Within r²SCAN, the 12 non-hydroxyl O atoms (those within 4 Å of the defect) at interstitial H (charge +1; as a hydroxyl; nearest metals Ga at 2.4 Å, Zn at 2.6 Å, Ga at 2.7 Å, Ga at 3.3 Å and In at 3.4 Å) in amorphous In-Ga-Zn oxide (In:Ga:Zn = 1:2:1) (remark: not checked against measurements; a learned potential made the glass; without the cell's charged background, about 0.2 eV higher per unit of positive charge) is found to have a mean initial-state ΔEB(O 1s) relative to the same atoms with no defect of 0.12 eV. Within r²SCAN, the 12 O atoms (those within 4 Å of the defect) at interstitial H (charge -1; as H on metal; nearest metals In at 1.8 Å, In at 1.9 Å, Zn at 2.2 Å, Zn at 3.5 Å and In at 3.5 Å) in indium zinc oxide (amorphous, 5 In per 1 Zn) (remark: not checked against measurements; a learned potential made the glass; usually not the lowest form at this charge; without the cell's charged background, about 0.2 eV higher per unit of positive charge) is found to have a mean initial-state ΔEB(O 1s) relative to the same atoms with no defect of -0.05 eV.